{"compound": "TiNa5Cl8", "space_group": "Cmmm", "method": "r2SCAN+U+rVV10", "mean Bader basin volume (Na) [Å³]": 9.0, "mean Bader basin volume (Ti) [Å³]": 9.5, "mean Bader basin volume (Cl) [Å³]": 34.1}
{"compound": "CuAg2S2", "space_group": "Immm", "method": "DFT (r2SCAN)", "mean Bader basin volume (Ag) [Å³]": 20.1, "mean Bader basin volume (Cu) [Å³]": 15.8, "mean Bader basin volume (S) [Å³]": 21.8}
{"compound": "C16H22Cl6F2N2Sn", "space_group": "P-1", "method": "r2SCAN+rVV10", "mean Bader basin volume (N) [Å³]": 10.0, "mean Bader basin volume (H) [Å³]": 5.7, "mean Bader basin volume (Sn) [Å³]": 12.4, "mean Bader basin volume (C) [Å³]": 9.9, "mean Bader basin volume (Cl) [Å³]": 32.2, "mean Bader basin volume (F) [Å³]": 16.9}
{"compound": "CdP4", "space_group": "P21/c", "method": "DFT (r2SCAN)", "mean Bader basin volume (Cd) [Å³]": 18.7, "mean Bader basin volume (P) [Å³]": 21.2}
{"compound": "Sn3Pb5Br16", "space_group": "Cm", "method": "r2SCAN+rVV10", "mean Bader basin volume (Pb) [Å³]": 25.3, "mean Bader basin volume (Sn) [Å³]": 23.6, "mean Bader basin volume (Br) [Å³]": 40.8}
{"compound": "TlSr2YCu2O7", "space_group": "P4/mmm", "method": "r2SCAN+U", "mean Bader basin volume (Tl) [Å³]": 18.7, "mean Bader basin volume (Sr) [Å³]": 16.3, "mean Bader basin volume (Y) [Å³]": 11.7, "mean Bader basin volume (Cu) [Å³]": 9.3, "mean Bader basin volume (O) [Å³]": 13.1}
{"compound": "Cu12Pd3Ni", "space_group": "P4/mmm", "method": "DFT (r2SCAN)", "mean Bader basin volume (Ni) [Å³]": 11.6, "mean Bader basin volume (Pd) [Å³]": 15.5, "mean Bader basin volume (Cu) [Å³]": 11.3}
{"compound": "Sn3Cu2Cl8", "space_group": "C2/m", "method": "r2SCAN+rVV10", "mean Bader basin volume (Cu) [Å³]": 13.9, "mean Bader basin volume (Sn) [Å³]": 22.6, "mean Bader basin volume (Cl) [Å³]": 29.9}
{"compound": "Ba2LaMoO6", "space_group": "C2/m", "method": "r2SCAN+U", "mean Bader basin volume (Ba) [Å³]": 23.6, "mean Bader basin volume (La) [Å³]": 17.7, "mean Bader basin volume (Mo) [Å³]": 9.3, "mean Bader basin volume (O) [Å³]": 14.3}
{"compound": "Sc2Au17", "space_group": "R-3m", "method": "DFT (r2SCAN)", "mean Bader basin volume (Sc) [Å³]": 13.7, "mean Bader basin volume (Au) [Å³]": 20.1}
{"compound": "Ga2Nb3TiC2", "space_group": "P3m1", "method": "DFT (r2SCAN)", "mean Bader basin volume (Ti) [Å³]": 9.7, "mean Bader basin volume (Nb) [Å³]": 13.7, "mean Bader basin volume (Ga) [Å³]": 19.9, "mean Bader basin volume (C) [Å³]": 11.6}
{"compound": "RhSb2O6", "space_group": "P42/mnm", "method": "DFT (r2SCAN)", "mean Bader basin volume (Rh) [Å³]": 12.4, "mean Bader basin volume (Sb) [Å³]": 10.3, "mean Bader basin volume (O) [Å³]": 12.3}
{"compound": "In2Zn17", "space_group": "R-3m", "method": "DFT (r2SCAN)", "mean Bader basin volume (Zn) [Å³]": 15.2, "mean Bader basin volume (In) [Å³]": 23.2}
{"compound": "Mn3Zn2MgO8", "space_group": "P1", "method": "r2SCAN+U", "mean Bader basin volume (Mg) [Å³]": 4.5, "mean Bader basin volume (Zn) [Å³]": 10.0, "mean Bader basin volume (Mn) [Å³]": 7.7, "mean Bader basin volume (O) [Å³]": 12.2}
{"compound": "C14H14Cl2CoN4", "space_group": "P21", "method": "r2SCAN+rVV10", "mean Bader basin volume (Co) [Å³]": 11.9, "mean Bader basin volume (C) [Å³]": 10.2, "mean Bader basin volume (N) [Å³]": 11.3, "mean Bader basin volume (H) [Å³]": 6.2, "mean Bader basin volume (Cl) [Å³]": 33.8}
{"compound": "Rh6CaSb3As", "space_group": "P-6m2", "method": "DFT (r2SCAN)", "mean Bader basin volume (Ca) [Å³]": 13.2, "mean Bader basin volume (Rh) [Å³]": 17.4, "mean Bader basin volume (Sb) [Å³]": 19.9, "mean Bader basin volume (As) [Å³]": 13.7}
{"compound": "MnSc2GeSi", "space_group": "C2/m", "method": "DFT (r2SCAN)", "mean Bader basin volume (Sc) [Å³]": 11.9, "mean Bader basin volume (Mn) [Å³]": 15.7, "mean Bader basin volume (Ge) [Å³]": 27.3, "mean Bader basin volume (Si) [Å³]": 20.8}
{"compound": "Zn2Pt7Ca3", "space_group": "R-3m", "method": "DFT (r2SCAN)", "mean Bader basin volume (Ca) [Å³]": 13.2, "mean Bader basin volume (Pt) [Å³]": 21.9, "mean Bader basin volume (Zn) [Å³]": 12.2}
{"compound": "BiAgFr2Cl6", "space_group": "Fm-3m", "method": "r2SCAN+rVV10", "mean Bader basin volume (Fr) [Å³]": 42.6, "mean Bader basin volume (Ag) [Å³]": 18.2, "mean Bader basin volume (Bi) [Å³]": 19.9, "mean Bader basin volume (Cl) [Å³]": 31.4}
{"compound": "Ca2NiRhSb2", "space_group": "Ibam", "method": "DFT (r2SCAN)", "mean Bader basin volume (Ca) [Å³]": 14.7, "mean Bader basin volume (Ni) [Å³]": 15.1, "mean Bader basin volume (Rh) [Å³]": 20.6, "mean Bader basin volume (Sb) [Å³]": 34.8}
{"compound": "TiTaCrMn", "space_group": "F-43m", "method": "DFT (r2SCAN)", "mean Bader basin volume (Ti) [Å³]": 10.0, "mean Bader basin volume (Ta) [Å³]": 17.0, "mean Bader basin volume (Cr) [Å³]": 14.3, "mean Bader basin volume (Mn) [Å³]": 15.7}
{"compound": "Co2LaSbAs", "space_group": "P4/nmm", "method": "DFT (r2SCAN)", "mean Bader basin volume (La) [Å³]": 20.9, "mean Bader basin volume (Co) [Å³]": 14.2, "mean Bader basin volume (Sb) [Å³]": 25.2, "mean Bader basin volume (As) [Å³]": 18.5}
{"compound": "Ga3Mn2Ti3", "space_group": "P-62m", "method": "DFT (r2SCAN)", "mean Bader basin volume (Ti) [Å³]": 11.1, "mean Bader basin volume (Mn) [Å³]": 16.2, "mean Bader basin volume (Ga) [Å³]": 19.2}
{"compound": "VNi2P2", "space_group": "P-3m1", "method": "DFT (r2SCAN)", "mean Bader basin volume (V) [Å³]": 9.8, "mean Bader basin volume (Ni) [Å³]": 11.1, "mean Bader basin volume (P) [Å³]": 16.0}
{"compound": "Mn2Rb3S4", "space_group": "C2/c", "method": "r2SCAN+rVV10", "mean Bader basin volume (Rb) [Å³]": 27.9, "mean Bader basin volume (Mn) [Å³]": 13.2, "mean Bader basin volume (S) [Å³]": 34.6}
{"compound": "RhLaBa2O6", "space_group": "C2/m", "method": "DFT (r2SCAN)", "mean Bader basin volume (Ba) [Å³]": 23.5, "mean Bader basin volume (La) [Å³]": 17.2, "mean Bader basin volume (Rh) [Å³]": 10.0, "mean Bader basin volume (O) [Å³]": 13.6}
{"compound": "ZnRhY", "space_group": "P-62m", "method": "DFT (r2SCAN)", "mean Bader basin volume (Y) [Å³]": 15.1, "mean Bader basin volume (Rh) [Å³]": 24.5, "mean Bader basin volume (Zn) [Å³]": 16.6}
{"compound": "Pu3ZnK4O12", "space_group": "Im-3m", "method": "r2SCAN+U", "mean Bader basin volume (K) [Å³]": 17.6, "mean Bader basin volume (Zn) [Å³]": 10.3, "mean Bader basin volume (Pu) [Å³]": 13.5, "mean Bader basin volume (O) [Å³]": 14.3}
{"compound": "Hg2MgRb3Cl9", "space_group": "P-3m1", "method": "r2SCAN+rVV10", "mean Bader basin volume (Rb) [Å³]": 29.4, "mean Bader basin volume (Mg) [Å³]": 5.4, "mean Bader basin volume (Hg) [Å³]": 18.6, "mean Bader basin volume (Cl) [Å³]": 31.2}
{"compound": "ZnRu5Nb4", "space_group": "P4/mmm", "method": "DFT (r2SCAN)", "mean Bader basin volume (Nb) [Å³]": 12.9, "mean Bader basin volume (Ru) [Å³]": 18.0, "mean Bader basin volume (Zn) [Å³]": 11.8}
{"compound": "SrSbO2F", "space_group": "P21/m", "method": "DFT (r2SCAN)", "mean Bader basin volume (Sr) [Å³]": 17.4, "mean Bader basin volume (Sb) [Å³]": 25.6, "mean Bader basin volume (O) [Å³]": 15.8, "mean Bader basin volume (F) [Å³]": 18.7}
{"compound": "RbCo(SeO4)2", "space_group": "P-1", "method": "r2SCAN+U", "mean Bader basin volume (Rb) [Å³]": 27.2, "mean Bader basin volume (Co) [Å³]": 7.5, "mean Bader basin volume (Se) [Å³]": 8.4, "mean Bader basin volume (O) [Å³]": 15.9}